Mn(C2H5O7P2)(OH)(H2O)3⁻ (aq), octahedral, quintet, ligand bound by 2 phosphoryl O, protonated at alcohol O and phosphoryl O; ligand, in any protonation state: 1-hydroxyethane-1,1-diphosphonate by B3LYP-D4/C-PCM with 12 explicit outer waters => mean Mn–O_phosphoryl distance 1.929 Å, mean Mn–O(hydroxo) distance 1.877 Å, mean Mn–O(water) bond distance 2.188 Å, number of H-bonds donated by the solute to the outer waters 5, number of hydrogen bonds donated to the solute by outer-shell water molecules 9